Computed values

Formula  Space group  Case  Theory  Remark  Result  lab value
ordered ZnSn0.5Si0.5O3  R3  (11-20) biaxial strain, ε = +1%  r2SCAN meta-GGA  -  cell parameter along the c axis 13.39 Å; crystallographic density Dx 6.230 g/cc; nearest-neighbor distance averaged over all atoms 1.867 Å; minimum first-shell coordination distance d_min of Sn 2.035 Å; largest Sn–ligand distance in the first coordination shell 2.128 Å; lattice strain Δd/d0 of the (11-20) planes -0.778 %  -
lead titanium chloride (PbTiCl6)  R3  -  rev-vdW-DF2  doubtful  cell parameter along the c axis 16.49 Å  -
tin cadmium oxide (Sn3CdO4)  P4mm  -  rVV10  doubtful  cell parameter along the c axis 9.461 Å  -
hcp Fe  P63/mmc  +1.5% uniaxial strain along [11-20]  DFT (PBE)  doubtful  cell parameter along the c axis 3.875 Å; crystallographic density Dx 9.047 g/cc; nearest-neighbor distance averaged over all atoms 2.403 Å; minimum first-shell coordination distance d_min of Fe 2.403 Å; largest Fe–ligand distance in the first coordination shell 2.495 Å; mean lateral strain ε_lat -0.328 %  unstrained Fe (bc cubic, Im-3m): density = 7.86 g/cm³ (293 K)